DFT results

| Formula | Symmetry | Case | Method | Remark | Result |
|---|---|---|---|---|---|
| Pb3Sn3Se2Te4 | Cm, no. 8 | Bi at the Pb position (site 1 of 3), site fraction 1/9 | HSE06 hybrid DFT | - | calculated widest gap near the Fermi level 0.394 eV; calculated gap between filled and empty levels 0.000 eV |
| ordered Mg0.5Hg0.5O | R-3m, no. 166 | Cu at the Mg position, site fraction 1/13 | HSE06 hybrid DFT | doubtful | calculated widest gap near the Fermi level 2.293 eV |
| HfTiSnS6 | Cm, no. 8 | - | HSE06+D3(BJ) | - | calculated widest gap near the Fermi level 1.308 eV; calculated gap between filled and empty levels 1.308 eV |
| CdAlSbSe | R3m, no. 160 | Bi at the Sb position, site fraction 1/16 | PBEsol+D3(BJ) | - | calculated widest gap near the Fermi level 0.314 eV; calculated gap between filled and empty levels 0.314 eV |
| CuBSSe | I212121, no. 24 | - | DFT-LDA | - | calculated widest gap near the Fermi level 1.661 eV; calculated gap between filled and empty levels 1.661 eV |
| strontium lutetium oxide (SrLu2O4) | Fddd, no. 70 | - | DD-PBE0 | - | calculated widest gap near the Fermi level 5.646 eV; calculated gap between filled and empty levels 5.646 eV |
| CsKPdH4 | I-4m2 | - | DFT (PBEsol) | - | calculated widest gap near the Fermi level 2.444 eV; calculated gap between filled and empty levels 2.444 eV |
| InGa3Se3S | - | Fe at the Ga position (next to 1 In, 1 S and 2 Se) in a sheet, site fraction 1/12 | HISS | doubtful | calculated widest gap near the Fermi level 1.626 eV |